Computed values

Sc₃ZrC₂SbHF (P6₃mc)
functional: r2SCAN
formation enthalpy: -1.32 eV atom⁻¹